Computed values

compound  symmetry  case  theory  mean radial displacement of the defect's first coordination shell (positive outward) [Å]  max. displacement of host atoms [Å]
PdYCa<sub>2</sub>Sr  P4/mmm  neutral Va<sub>Ca</sub> center (site 2 of 2), 30-atom supercell  r²SCAN  -0.398  1.040
Rh<sub>6</sub>ZrGe<sub>4</sub>  P-6m2  neutral Va<sub>Ge</sub> center (9-fold site), 33-atom supercell  r²SCAN  -0.098  0.209
PdNb<sub>3</sub>  Pm-3n  neutral Va<sub>Pd</sub> center, 32-atom supercell  r²SCAN  -0.045  0.054
MgAg2SiS4  I-42m  neutral Mg vacancy, 32-atom cell  r²SCAN  -0.171  0.207
ordered AgSn<sub>0.5</sub>Ge<sub>0.5</sub>Te<sub>2</sub>  Fmm2  neutral Ag<sub>Ge</sub> center, 32-atom supercell  r²SCAN  0.252  0.437
ordered GaSe<sub>0.375</sub>S<sub>0.625</sub>  P1  neutral Va<sub>Se</sub> center (site 1 of 3), 32-atom supercell  r²SCAN+D3(BJ)  -0.201  0.228
GaGeSb  R-3m  neutral Ga<sub>Sb</sub> center, 24-atom supercell  r²SCAN  -0.138  0.141
Pb<sub>2</sub>BaS<sub>3</sub>  P-3m1  neutral Va<sub>Pb</sub> center, 24-atom supercell  r²SCAN  0.275  0.359
CdCu<sub>2</sub>Yb<sub>5</sub>  I4/mcm  neutral Va<sub>Cd</sub> center, 32-atom supercell  r²SCAN  0.003  0.146
Mo<sub>3</sub>CrC<sub>2</sub>N<sub>2</sub>  P3m1  neutral Va<sub>Mo</sub> center (next to 6 C), 32-atom supercell  r²SCAN  0.006  0.078
PdTiMg  P4/nmm  neutral Pd<sub>Ti</sub> center, 54-atom supercell  r²SCAN  0.016  0.188
Ti<sub>2</sub>WTa<sub>3</sub>C<sub>6</sub>  P-1  neutral Va<sub>Ta</sub> center (site 2 of 2), 24-atom supercell  r²SCAN  0.036  0.090